Au2 Ca5 Pt3 [P4/mmm] was studied in r²SCAN, where its B_0 equals 66 GPa, its shear elastic modulus equals 28 GPa and its elastic modulus equals 74 GPa.